Simulation summary

| Formula | Case | Method | Remark | S height above the topmost atoms of the clean surface [Å] | d_min(S–Si) [Å] | d_min(S–Ni) [Å] | net charge on sulfur (Bader partitioning) [e] |
|---|---|---|---|---|---|---|---|
| saddle point for S migration into the Ni/Si-terminated (111) surface of NiSi | axes b < a < c, 1.3 S atoms/nm², between its most stable site on the surface and that up to 2.15 Å deep | rev-vdW-DF2 | the saddle leads to a state with a displaced host atom | -2.29 | 2.10 | 2.10 | -1.00 |